We ran HISS on Sn_Ga near the a-Al2O3/a-InGa3Zn2O8 interface (0.7 Å deep in the a-InGa3Zn2O8 layer measured from interface 1, bonded to 4 O) (remark: one site in one model; a metastable level in HSE06; the glass itself may hold the carrier; includes a wider rearrangement of the stack; not converged with the cell's size; the same calculation in HSE06 missed its lab check) and found that its E_t − E_v (0/-1), a-InGa3Zn2O8 is 2.94 eV. We ran HSE06 on C on O's site near the interface of amorphous HfO2 on amorphous InGa3Zn2O8 (1.9 Å into the amorphous InGa3Zn2O8 from interface 1) (remark: one site in one model; one charge is only metastable; includes a wider rearrangement of the stack; this method missed its lab check) and found that its E_t − E_v (+4/+3), a-InGa3Zn2O8 is 4.13 eV, its E_t − E_v (+2/+1), a-InGa3Zn2O8 is 5.23 eV and its E_t − E_v (0/-1), a-InGa3Zn2O8 is 4.42 eV.